Simulation summary

DFT-HSE06 predicts that B on Ga's site in zinc-blende GaAs in F-43m (remark: shallow levels aren't counted) has a sole stable charge state q of 0 e.